Crystal, Symmetry, System, Functional, Remark, Result
Sn2LaMg, "I-42m, no. 121", "lanthanum-site yttrium (Y(La)) (12-fold site), 1/8 substitution", DFT-PBEsol, -, DOS within ~0.4 eV of EF 0.325 states/eV per atom
SnSb11, "P3m1, no. 156", "tin-site bismuth (Bi(Sn)), 1/4 substitution", mBEEF, -, DOS within ~0.4 eV of EF 0.242 states/eV per atom
Rh3La2MgGe4, "P-4m2, no. 115", -, optB88-vdW, -, DOS within ~0.4 eV of EF 0.612 states/eV per atom
Al4CuIr2, "R-3m, no. 166", "neutral aluminum vacancy (V(Al)) (10-fold site), supercell of 49 atoms", TASK, -, DOS within ~0.4 eV of EF 0.206 states/eV per atom
MnZr6Si2, "P31m, no. 157", "neutral manganese self-interstitial (Mn(i)), supercell of 27 atoms", DFT (r2SCAN), -, DOS within ~0.4 eV of EF 0.837 states/eV per atom
Mo4As5P, "Cm, no. 8", -, hybrid DFT (HSE06), -, DOS within ~0.4 eV of EF 0.210 states/eV per atom
Au4ZnGe, Fddd, "neutral Ge vacancy, 36-atom cell", optPBE-vdW, -, DOS within ~0.4 eV of EF 0.360 states/eV per atom
Ga3CuHf3, "C2/m, no. 12", -, hybrid DFT (HSE06), -, DOS within ~0.4 eV of EF 0.442 states/eV per atom
LaCuO3, R-3c, "Pb substituting for Cu, 1 in 8", WC, -, DOS within ~0.4 eV of EF 0.282 states/eV per atom
Zr3AlN, Cmcm, "Pb substituting for Zr (14-fold site), 5.56% Pb", SG4, -, DOS within ~0.4 eV of EF 0.594 states/eV per atom
IrYO4, "P21/c, no. 14", "oxygen-site phosphorus (P(O)) (site 1 of 4), 1/32 substitution", DFT (r2SCAN), -, DOS within ~0.4 eV of EF 0.501 states/eV per atom
TaCuAl2, P4/mmm, -, SCAN, -, DOS within ~0.4 eV of EF 0.263 states/eV per atom
IrWHf2O8, "Cmm2, no. 35", "neutral antisite tungsten on the hafnium sublattice (W(Hf)) (site 1 of 2), supercell of 24 atoms", DFT (r2SCAN), -, DOS within ~0.4 eV of EF 0.355 states/eV per atom
AlCuY, "P-62m, no. 189", -, MGGAC, -, DOS within ~0.4 eV of EF 0.484 states/eV per atom
Al8Ga2V, "P-1, no. 2", "gallium-site zinc (Zn(Ga)), 1/6 substitution", DFT-PBEsol, -, DOS within ~0.4 eV of EF 0.429 states/eV per atom
ZrHfAsP, "P-6m2, no. 187", "neutral hafnium vacancy (V(Hf)), supercell of 32 atoms", DFT-PBEsol, -, DOS within ~0.4 eV of EF 0.373 states/eV per atom
AlZrSc2C, "P4/mmm, no. 123", "neutral zirconium vacancy (V(Zr)), supercell of 30 atoms", DFT (r2SCAN), -, DOS within ~0.4 eV of EF 0.340 states/eV per atom
6R-TaSe2, "R3m, no. 160", "tantalum-site ruthenium (Ru(Ta)) (site 1 of 2), 1/8 substitution", rVV10, "doubtful: the cells may differ in a second way, such as a distortion that only some of them made, so their differences needn't come from the stated change", DOS within ~0.4 eV of EF 0.468 states/eV per atom
Hf5S3Se5Te2, "P3m1, no. 156", "neutral antisite selenium on the sulfur sublattice (Se(S)) (site 3 of 3), supercell of 45 atoms", rev-vdW-DF2, -, DOS within ~0.4 eV of EF 0.223 states/eV per atom
Al3RhSc3Si2, "P-62m, no. 189", "aluminum-site tin (Sn(Al)), 1/9 substitution", AM05, -, DOS within ~0.4 eV of EF 0.392 states/eV per atom
Cd4KAs3, "R-3m, no. 166", -, OFR2, -, DOS within ~0.4 eV of EF 0.078 states/eV per atom
CaBa, "R-3m, no. 166", "calcium-site strontium (Sr(Ca)), 1/16 substitution", vdW-DF2, -, DOS within ~0.4 eV of EF 1.562 states/eV per atom
Ni17CuAl27, "R3m, no. 160", -, mBEEF, -, DOS within ~0.4 eV of EF 0.259 states/eV per atom
Pt9Pd3Sc2Mg2, "I4/mmm, no. 139", -, HSEsol, -, "DOS within ~0.4 eV of EF 0.625 states/eV per atom; energy of mixing ΔE_mix (reference states: MgScPd6 and MgScPt6, both in space group P4/mmm) 7.365 meV/atom"